At the binary-encounter-Bethe (BEB) theory on Hartree-Fock orbitals with an ωB97M-V threshold level, gaseous RuH2F2 (name: difluorodihydridoruthenium) (remark: not checked against measurements; Hartree-Fock's electronic state may differ from DFT's) shows a peak total electron-impact ionisation cross-section of 6.90 Å² and a peak position of the electron-impact ionization cross section of 104 eV.

At the r2SCAN+rVV10 on rescaled r2SCAN geometries level, fluorine trapped by the palladium vacancy in palladium silicide [P-62m, No. 189] (the lowest of the inequivalent Pd sites, F next to 1 Si, including the vacancy's formation, F taken from HF with release of H2, removed Pd referred to the pure element) (remark: not checked against measurements) shows an energy of solution ΔE_sol (ZPE not included) of 2.28 eV and an E_sol incl. r2SCAN ZPE of 2.21 eV.

According to PBEsol (partly with r2SCAN force constants) + T-matrix and Boltzmann transport, a H interstitial defect in α-aluminum oxide [R-3c, No. 167] (q = +1, defect density 1×10²⁰ cm⁻³, without phonon-carrier scattering, orientational average) (remark: the same calculation in r2SCAN missed its lab check on dopants that give free carriers; the defect's scattering is probably a little low) has a phonon heat conductivity at a temperature of 200 K of 61.9 W/(m K), a phonon heat conductivity at a temperature of 400 K of 23.7 W/(m K) and a phonon heat conductivity at a temperature of 600 K of 15.3 W/(m K).

According to RPBE//r2SCAN+rVV10, hydroxylated monoclinic HfO2(-111), with 2.3 terminal OH and 2.3 bridging OH per nm², after adsorbing 4.6 HCl per nm² (1.31 nm² cell) has a shift of the vacuum level from the unmodified surface, relative to the potential deep in the slab of 1.18 eV.

According to LC-ωPBE-D3(BJ)/SMD//B3LYP-D4 with no outer waters and a literature proton hydration energy, the aqueous half-reaction [FeF4(H2O)2]⁻ + e⁻ ⇌ [FeF4]²⁻ + 2 H2O (remark: the same calculation in ωB97M-V/SMD missed its lab check; the method's mean absolute error on like measurements is 0.44 V) has an E⁰ vs. standard hydrogen electrode of -0.13 V.

According to rev-vdW-DF2, CH3CH(CH2)CH3 adsorbed on (111)-oriented, Al/Sc-terminated Al3Sc after predeposition of 13.8 Al atoms per nm² (A = 1.16 nm²) has a q_Bader(ads) of -0.71 e, a change in surface work function after adsorption of -0.07 eV and an upper end of the adsorbate's harmonic vibrational spectrum of 2995 cm^-1.

At the ωB97M-V//ωB97X-D3(BJ) level, gaseous HfH(NMe2)3 (name: tris(dimethylamido)hydridohafnium) shows an energy change of the cation on relaxation from the neutral geometry of -0.67 eV.

According to PBEsol ΔSCF on r2SCAN geometries, an Al atom (bonded to 8 Ti at 2.85 to 3.13 Å and 1 Hf at 3.30 Å; 1.7 Å from the defect's centre; in the electrode's outer plane) at an O vacancy (1.8 Å into the amorphous HfO2 from the electrode's outer plane) in a stack of non-crystalline HfO2 confined between the (001) faces of two Ti3AlC electrodes (remark: atoms' shifts narrowly missed their lab check; one small model of the interface; the stack's own moments are left out; the frozen core made Al's shifts 12% off in test molecules) has an Al 2p core-level shift relative to the same atom in the defect-free structure of -0.34 eV, an initial-state term of ΔEB(Al 2p) relative to the same atom in the defect-free model of -0.14 eV and a core-hole screening contribution to the Al 2p shift with respect to the same atom in the absence of the defect of -0.20 eV.